DFT results

According to r²SCAN, an In atom (bonded to 5 O; to 6 O without the defect; 3.99 Å from the defect) at an O vacancy holding two H (charge +2; as one H on metal and a hydroxyl; the missing O was bonded to 3 In; nearest metals In at 1.9 Å, In at 2.3 Å, In at 2.7 Å, Zn at 3.3 Å and Zn at 3.4 Å) in non-crystalline In-Zn oxide of metal composition In:Zn = 1:1 (remark: not checked against measurements; a learned potential made the glass; includes a lasting rearrangement of the glass; without the cell's charged background, about 0.2 eV higher per unit of positive charge; with the core hole its sign may differ) has an In 1s binding energy shift in the initial-state approximation, relative to the In mean in the pristine film of 0.17 eV and an In 1s binding energy shift in the initial-state approximation, relative to the same atom without the defect of 0.70 eV.
According to r²SCAN, an In atom (bonded to 5 O and 1 H; to 6 O without the defect; 2.02 Å from the defect) at an O vacancy holding one H (charge +1; as H on metal; the missing O was bonded to 1 In, 1 Ga and 1 Zn; nearest metals Ga at 1.7 Å, In at 2.0 Å, Zn at 3.2 Å, Ga at 3.2 Å and In at 3.7 Å) in non-crystalline In–Ga–Zn oxide with [In]:[Ga]:[Zn] = 3:2:1 (remark: not checked against measurements; a learned potential made the glass; includes a lasting rearrangement of the glass; without the cell's charged background, about 0.2 eV higher per unit of positive charge; with the core hole its sign may differ) has an In 1s binding energy shift in the initial-state approximation, relative to the In mean in the pristine film of 0.63 eV and an In 1s binding energy shift in the initial-state approximation, relative to the same atom without the defect of 0.37 eV.
According to r²SCAN, an In atom (bonded to 5 O; 3.85 Å from the defect) at an O vacancy holding one H (charge -1; as H on metal; the missing O was bonded to 4 In; nearest metals In at 1.7 Å, In at 2.3 Å, In at 2.4 Å, In at 2.7 Å and In at 3.2 Å) in non-crystalline In-Ga oxide of metal composition In:Ga = 3:1 (remark: not checked against measurements; a learned potential made the glass; it may ionize in a larger cell; metals trap two of the electrons, and in HSE06 such forms are almost never as stable as charge +1; without the cell's charged background, about 0.2 eV higher per unit of positive charge; with the core hole its sign may differ) has an In 1s binding energy shift in the initial-state approximation, relative to the In mean in the pristine film of -0.02 eV and an In 1s binding energy shift in the initial-state approximation, relative to the same atom without the defect of -0.12 eV.
According to r²SCAN, an In atom (bonded to 5 O; to 6 O without the defect; 2.29 Å from the defect) at an O vacancy holding one H (charge +1; as H on metal; the missing O was bonded to 2 In and 2 Zn; nearest metals Zn at 2.0 Å, In at 2.3 Å, In at 2.3 Å, Zn at 3.0 Å and Zn at 3.1 Å) in non-crystalline In–Ga–Zn oxide with [In]:[Ga]:[Zn] = 2:1:3 (remark: not checked against measurements; a learned potential made the glass; without the cell's charged background, about 0.2 eV higher per unit of positive charge; with the core hole its sign may differ) has an In 1s binding energy shift in the initial-state approximation, relative to the In mean in the pristine film of 0.16 eV and an In 1s binding energy shift in the initial-state approximation, relative to the same atom without the defect of 0.47 eV.
According to r²SCAN, an In atom (bonded to 5 O; 3.70 Å from the defect) at an O vacancy holding one H (charge +1; as H on metal; the missing O was bonded to 2 In and 2 Zn; nearest metals Zn at 1.9 Å, Zn at 1.9 Å, In at 2.1 Å, In at 2.5 Å and Zn at 3.7 Å) in non-crystalline In–Ga–Zn oxide with [In]:[Ga]:[Zn] = 3:1:1 (remark: not checked against measurements; a learned potential made the glass; without the cell's charged background, about 0.2 eV higher per unit of positive charge; with the core hole its sign may differ) has an In 1s binding energy shift in the initial-state approximation, relative to the In mean in the pristine film of -0.09 eV and an In 1s binding energy shift in the initial-state approximation, relative to the same atom without the defect of 0.05 eV.
According to r²SCAN, an In atom (bonded to 5 O and 1 H; to 6 O without the defect; 2.04 Å from the defect) at an O vacancy holding one H (charge +1; as H on metal; the missing O was bonded to 3 In and 1 Zn; nearest metals In at 2.2 Å, In at 2.3 Å, Zn at 2.5 Å, In at 2.6 Å and Ga at 3.3 Å) in non-crystalline In–Ga–Zn oxide with [In]:[Ga]:[Zn] = 4:1:1 (remark: not checked against measurements; a learned potential made the glass; without the cell's charged background, about 0.2 eV higher per unit of positive charge; with the core hole its sign may differ) has an In 1s binding energy shift in the initial-state approximation, relative to the In mean in the pristine film of -0.01 eV and an In 1s binding energy shift in the initial-state approximation, relative to the same atom without the defect of 0.44 eV.
At the r²SCAN level, an In atom (with a share of the trapped electrons; neighbours O at 2.17, 2.19, 2.25, 2.43 and 2.57 Å; nearest metal Zn at 2.69 Å; 1.89 Å from the defect) at an O vacancy (charge 0; the missing O was bonded to 2 In and 2 Zn; nearest metals Zn at 1.6 Å, In at 1.9 Å, In at 2.4 Å, Zn at 2.6 Å and Ga at 3.3 Å) in non-crystalline In–Ga–Zn oxide with [In]:[Ga]:[Zn] = 1:1:2 (remark: not checked against measurements; a learned potential made the glass; with the core hole its sign may differ) shows an In 1s binding energy shift in the initial-state approximation, relative to the In mean in the pristine film of 0.47 eV and an In 1s binding energy shift in the initial-state approximation, relative to the same atom without the defect of 0.30 eV.
At the r²SCAN level, an In atom (bonded to 6 O; 3.67 Å from the defect) at interstitial H (charge +1; as a hydroxyl; nearest metals Ga at 2.4 Å, In at 2.6 Å, Ga at 2.7 Å, Ga at 2.9 Å and Ga at 3.0 Å) in non-crystalline In-Ga oxide of metal composition In:Ga = 1:5 (remark: not checked against measurements; a learned potential made the glass; without the cell's charged background, about 0.2 eV higher per unit of positive charge; with the core hole its sign may differ) shows an In 1s binding energy shift in the initial-state approximation, relative to the In mean in the pristine film of -0.53 eV and an In 1s binding energy shift in the initial-state approximation, relative to the same atom without the defect of 0.04 eV.